Simulation summary

According to N12-SX, a 2D sheet of triclinic PtTeCl<sub>2</sub> [P-1] (4-layer stack) has an ionization energy of 7.28 eV.
According to HSE06, mercury at the indium position (HgIn) (next to 4 As) in monoclinic In<sub>2</sub>Al<sub>5</sub>P<sub>2</sub>As<sub>5</sub> [Cm] (1 of 6 replaced) (remark: doubtful: it includes the strain energy of another functional's geometry) has a substitutional energy of 1.63 eV.
At the EAM (force field) level, NiAgCu3 [R3m] shows an average volume per atom of 13.1 Å³/atom.
At the PBEsol level, Fe substituting for Al in Pt3Al [P4/mbm] (1 in 8) shows a density of states within about 0.4 eV of the Fermi energy of 0.572 states/eV per atom, a spin polarisation in the vicinity of the Fermi level of -1.76 %, a total spin moment m<sub>s</sub> of the cell of 4.639 Bohr magnetons and a largest single-site spin moment (m<sub>max</sub>) of 3.385 Bohr magnetons.
According to r2SCAN, the (010) surface plane of monoclinic CoAl<sub>2</sub>Si<sub>2</sub> [C2/m] (3.7 Å thick film) has a WF of 4.62 eV.
At the r2SCAN level, L12 VCo<sub>3</sub> shows a heat of formation of -0.01 eV/atom.
According to r2SCAN, the (11-20) surface plane of trigonal MgHf<sub>2</sub>Ni<sub>4</sub>Al [P-3m1] (10.3 Å thick film) has a γ<sub>surf</sub> of 1.95 J/m^2.
According to BLYP, L12 Ni<sub>3</sub>Sn [Pm-3m] has a density of states within about 0.4 eV of the Fermi energy of 0.833 states/eV per atom.
According to PBEsol, a neutral yttrium monovacancy (VY) in tetragonal Mg<sub>5</sub>LaY<sub>2</sub> [I4/mmm] (supercell size: 40 atoms, reference: pure elements) has a ΔE<sub>f</sub> of 1.39 eV.
At the PBEsol level, the (101) surface plane of tetragonal Nb<sub>4</sub>WSi<sub>3</sub> [I4/mcm] (6.7 Å thick film) shows a density of states within about 0.2 eV of the Fermi energy of 0.669 states/eV per atom.
According to PBEsol, a neutral silicon monovacancy (VSi) (site 1 of 3) in orthorhombic Ti<sub>13</sub>Si<sub>3</sub> [Pmm2] (32-atom simulation cell, Si-rich chemical potentials) has a ΔE<sub>f</sub> of 4.23 eV.
According to HSE12s, the (11-20) surface of BeZn2Se2Te [P3m1] (9.9 Å film) has an ionization energy of 6.19 eV.